At the HSE06 on r2SCAN geometries level, an O atom (bonded to 4 In at 2.14 to 2.25 Å) in a-InGaZnO (In:Ga:Zn = 4:1:1) (defect-free, quenched sample 6) (remark: such values missed their lab check; a learned potential made the glass) shows a quadrupole coupling C_Q of ¹⁷O of 1.80 MHz.
According to HSE06 on r2SCAN geometries, an O atom (bonded to 3 In and 1 Zn; 2.34 Å from the defect) at an O vacancy (charge 0; the missing O was bonded to 3 In and 1 Zn; nearest metals Zn at 1.8 Å, In at 1.8 Å, In at 2.5 Å, In at 2.7 Å and Zn at 3.8 Å) in amorphous In-Zn oxide (In:Zn = 2:1) (remark: such values missed their lab check; a learned potential made the glass) has a quadrupole coupling C_Q of ¹⁷O of -2.40 MHz.
At the LAK on r2SCAN geometries level, an O atom (bonded to 2 In and 2 Ga; 3.02 Å from the defect) at an O vacancy with one H 4.0 Å away (charge -1; as H on metal; the missing O was bonded to 2 In and 2 Zn; the metals nearest to the vacant site are Ga at 1.6 Å, In at 1.6 Å, Zn at 2.1 Å, Ga at 3.2 Å and Zn at 3.4 Å) in a-InGaZnO (In:Ga:Zn = 3:1:1) (remark: such values missed their lab check; a learned potential made the glass; it may ionize in a larger cell; metals trap two of the electrons, and in HSE06 such forms are almost never as stable as charge +1) shows a quadrupole coupling C_Q of ¹⁷O of 3.37 MHz.
According to r²SCAN, an O atom (bonded to 3 Ga; 3.99 Å from the defect) at an O vacancy holding two H (charge +2; as one H on metal and a hydroxyl; the missing O was bonded to 3 Ga; nearest metals Ga at 1.8 Å, Ga at 1.9 Å, Ga at 2.3 Å, Ga at 3.0 Å and Ga at 3.7 Å) in non-crystalline Ga2O3 (remark: such values missed their lab check; a learned potential made the glass) has a quadrupole coupling C_Q of ¹⁷O of 4.22 MHz and a field-gradient asymmetry η of 0.44.
At the r²SCAN level, an O atom (bonded to 3 In and 1 Ga; 2.73 Å from the defect) at an O vacancy holding one H (charge +1; as H on metal; the missing O was bonded to 1 In and 2 Ga; nearest metals Ga at 1.7 Å, In at 2.0 Å, Ga at 2.6 Å, Ga at 3.3 Å and In at 3.4 Å) in indium gallium oxide (amorphous, 1 In per 2 Ga) (remark: such values missed their lab check; a learned potential made the glass) shows a quadrupole coupling C_Q of ¹⁷O of -3.15 MHz and a field-gradient asymmetry η of 0.64.
At the r²SCAN level, an O atom (bonded to 2 Ga and 2 Zn; 2.64 Å from the defect) at interstitial H (charge -1; as H on metal; nearest metals Zn at 1.7 Å, Zn at 1.9 Å, In at 2.3 Å, Ga at 2.4 Å and Zn at 3.1 Å) in a-InGaZnO (In:Ga:Zn = 5:1:3) (remark: such values missed their lab check; a learned potential made the glass; usually not the lowest form at this charge) shows a quadrupole coupling C_Q of ¹⁷O of 2.97 MHz and a field-gradient asymmetry η of 0.17.
According to LAK on r2SCAN geometries, an O atom (bonded to 3 In; 2.32 Å from the defect) at an O vacancy holding two H (charge +2; as one H on metal and a hydroxyl; the missing O was bonded to 4 In; nearest metals In at 2.1 Å, In at 2.1 Å, In at 2.4 Å, In at 2.6 Å and In at 3.5 Å) in amorphous In2O3 (remark: such values missed their lab check; a learned potential made the glass) has a quadrupole coupling C_Q of ¹⁷O of 4.95 MHz.
According to r²SCAN, an O atom (bonded to 3 In and 1 Ga; 2.74 Å from the defect) at an O vacancy holding one H (charge +1; as H on metal; the missing O was bonded to 4 In; nearest metals In at 2.0 Å, In at 2.2 Å, In at 2.3 Å, In at 2.6 Å and In at 3.6 Å) in indium gallium oxide (amorphous, 2 In per 1 Ga) (remark: such values missed their lab check; a learned potential made the glass) has a quadrupole coupling C_Q of ¹⁷O of 2.91 MHz and a field-gradient asymmetry η of 0.21.
At the HSE06 on r2SCAN geometries level, an O atom (bonded to 3 Ga; 3.26 Å from the defect) at an O vacancy (charge +2; the missing O was bonded to 1 In, 1 Ga and 1 Zn; nearest metals Zn at 2.2 Å, In at 2.4 Å, Ga at 2.7 Å, Ga at 3.2 Å and Ga at 3.8 Å) in a-InGaZnO (In:Ga:Zn = 1:4:1) (remark: such values missed their lab check; a learned potential made the glass) shows a quadrupole coupling C_Q of ¹⁷O of 4.56 MHz.
At the HSE06 on r2SCAN geometries level, an O atom (bonded to 3 In; to 3 In and 1 Zn without the defect; 2.85 Å from the defect) at an O vacancy (charge +2; the missing O was bonded to 2 In, 1 Ga and 1 Zn; nearest metals In at 2.3 Å, In at 2.6 Å, Zn at 2.7 Å, Ga at 2.7 Å and In at 3.4 Å) in a-InGaZnO (In:Ga:Zn = 2:3:1) (remark: such values missed their lab check; a learned potential made the glass) shows a quadrupole coupling C_Q of ¹⁷O of 4.70 MHz.
According to HSE06 on r2SCAN geometries, an O atom (bonded to 3 Ga; 2.94 Å from the defect) at interstitial H (charge -1; as H on metal; nearest metals Zn at 1.7 Å, Ga at 1.8 Å, Zn at 3.1 Å, Zn at 3.2 Å and Ga at 3.2 Å) in gallium zinc oxide (amorphous, 1 Ga per 1 Zn) (remark: such values missed their lab check; a learned potential made the glass; usually not the lowest form at this charge) has a quadrupole coupling C_Q of ¹⁷O of 5.40 MHz.
According to HSE06 on r2SCAN geometries, an O atom (bonded to 3 Ga at 1.86 to 2.08 Å) in amorphous In-Ga oxide (In:Ga = 1:5) (defect-free, quenched sample 5) (remark: such values missed their lab check; a learned potential made the glass) has a quadrupole coupling C_Q of ¹⁷O of 4.07 MHz.